Compound & Space group & Case & Method & Remark & Result \\
\hline
hydroxylated monoclinic ZrO2(001), with 7.5 bridging OH per nm² & - & band of the bend of OH bonded to Hf and two Zr (mixed with the bend of OH bonded to two Zr; the higher in wavenumber of 2 such; one mode per cell) at the reacting site after the step O-H* + HfCl4 → O-HfCl3* + HCl, 1.1 nm² cell & rev-vdW-DF2 & such values missed their lab check in r2SCAN+rVV10; the product may have lower forms & harm. freq. 758 cm-1 \\
zinc-blende GaSb & - & antimony vacancy (V_Sb), total spin moment of 1 μB in the 0 charge state and 0 μB in the -1 charge state & HISS & one charge is never the lowest (negative U); the same atoms are lower as another defect; one vibration describes it poorly; from an extrapolated curve; such values missed their lab check & Huang-Rhys parameter for charge state 0, from the relaxed geometry of charge state -1 81 \\
Ta2N & P-31m & iron interstitial (Fe_i) & optB86b-vdW on r2SCAN geometries & not checked against measurements & Fe defect formation energy (reference: elemental bulk Fe) 4.06 eV \\
O(2×1)/Mo(110) with threefold-hollow adsorption at θ_O = 0.5 & - & N atom (bonded to 2 C and Hf; one of 2 alike) of intact adsorbed Hf(NEtMe)4, θ = 0.55 nm⁻² & RPBE ΔSCF on r2SCAN+rVV10 geometries & its lab check passed, but had no case like this; at best metastable, as a reacted form is lower & N 1s binding energy (referenced to the Fermi level, calibrated to one measured line) 397.36 eV \\
an extra Co atom in amorphous SrTiO3 & - & charge +2, mean over cells & DFT (r2SCAN) & a learned potential made the glass & atoms-in-molecules charge of Co at the migration TS 1.19 e; total spin moment at the transition state (TS) of the hop 3 μB; nearest-neighbor distance of Co at the transition state of migration 1.83 Å; network deformation energy of the glass in the activated state of the diffusion hop 3.37 eV \\
clean rutile SnO2(110) & - & ordered monolayer of the amine C8H19N (R-NH2 → RNH2*, R = octyl), coverage 3.11 molecules nm⁻², 2 per surface cell & rev-vdW-DF2 & sensitive to the slab's thickness & number of gauche defects in the chains 0 per cell; mean number of surface anchoring bonds 1 per molecule; average N–Sn bond length (molecule–surface) 2.28 Å \\
a-SiO2 (4.1 OH/nm²) & - & etch step (*O)3SiF + SF4(g) → (*O)2SiF2 + *OSF3 (SF4 breaking the Si-O back bond), at the silicon atom that originally has one 1.58 Å Si-F bond and 1.60, 1.61 and 1.63 Å Si-O bonds, losing the 1.60 Å bond, 1.45 nm² per cell & RPBE//r2SCAN+rVV10 & not checked against measurements; one patch of a glass that a learned potential made; one site of one small amorphous model; the reference surface relaxed to a lower form; the surface is metastable, as it has a lower form & product energy relative to the separated reactants at the best site found -0.95 eV \\
Y2O3(111) (bixbyite, Ia-3, clean surface) & - & etch step *OH + *OH → *O + H2O(g) (H2O forming from OH and a neighbouring OH; once the site has reacted with 2 HCl), 1.94 nm² surface cell & r2SCAN+rVV10 & the saddle may be that of another motion; charges from the smooth valence density & Bader effective charge of the reacting H atom at the reaction's saddle point 0.67 e \\
(Be, Si)-codoped w-AlN with Be on 16.7% and Si on 16.7% of cation sites & - & zero stress, single Al32Be8Si8N48 SQS, lowest-energy unconstrained switching path found, 48 f.u. reversed & HSE06 on r2SCAN+rVV10 geometries & not checked against measurements & switching barrier Eb 76.6 meV per formula unit \\
wurtzite AlN & - & defect pair of an yttrium-on-aluminum substitution and a carbon-on-nitrogen substitution (Y_Al–C_N), charge state +3, C1 symmetry & PBEsol at r2SCAN's lattice & the structure may be metastable in r2SCAN & d(C–N) at the defect 1.394 Å \\
ZrSiO4 & I41/amd & Cu on Si's site, with the pure elements as reservoirs & rev-vdW-DF2 with HSE06 band edges & not checked against measurements & E_form (EF at midgap) 8.41 eV; q minimizing the formation energy E_f(q) at EF = Eg/2 above the VBM -2 e \\
a-InGaZnO (In:Ga:Zn = 4:1:1) & - & O atom (of a hydroxyl; neighbours In at 2.11 Å (which has 6 O), In at 2.29 Å (6 O), In at 2.38 Å (6 O); H at 0.980 Å; 0.98 Å from the defect) at interstitial H (charge +1; as a hydroxyl; nearest metals In at 2.4 Å, In at 2.6 Å, In at 2.7 Å, Ga at 2.8 Å and Ga at 2.8 Å) & r2SCAN with a full core hole & such values missed their lab check; a learned potential made the glass; includes a lasting rearrangement of the glass & O K-edge absorption onset shift relative to the same atom without the defect 1.94 eV; shift of the intensity-weighted mean energy of the O K-edge absorption vs. the same atom with the defect absent 1.09 eV \\
monoclinic HfO2 & P2_1/c & defect pair of a niobium-on-hafnium substitution and a calcium-on-hafnium substitution (Nb_Hf–Ca_Hf), charge -2, spin 1/2, about C1 symmetry, nucleus: Nb with 7 O at 1.95 to 2.27 Å, part of the defect and with the most spin & r2SCAN on HSE06 geometries & - & net unpaired spin inside the atomic Voronoi polyhedron 0.730 electrons \\
Zn(C2H5) adsorbed on the Pt (111) facet & - & - & RPBE//rev-vdW-DF2 & the same calculation in rev-vdW-DF2 missed its lab check & energy of formation from Zn(s), CH4(g) and H2(g) 0.62 eV \\
low-density a-InGaZnO4 (ρ = 5.24 g/cm³) & - & metal with a share of the trapped electrons at interstitial H (charge -1; with two electrons trapped on metals) & HSE06 ΔSCF on r2SCAN geometries & not checked against measurements; a learned potential made the glass; some sites may ionize in a larger cell; some sites aren't minima in HSE06; most sites include a lasting rearrangement of the glass; most sites are probably less stable than at charge +1 & 1-sigma scatter of the In 3d core-electron binding energy shift (ΔCEBE) across 37 sites where the atom concerned is indium 0.43 eV \\
Si & Fd-3m & positive (interstitial-type) Frank partial with an Mn interstitial, Burgers vector 1/3⟨111⟩, line along ⟨110⟩, fault plane (111), core structure: 5/7 ring, with every atom fourfold, one defect per 15.4 Å of line & DFT (r2SCAN) & - & d_min(Mn–X) in bulk, X = any neighboring atom, charge state +1 2.42 Å; Löwdin atomic charge on Mn in the bulk (q = +1) 0.80 e; Hirshfeld moment on the Mn atom in the bulk crystal (q = +1) 3.27 μB \\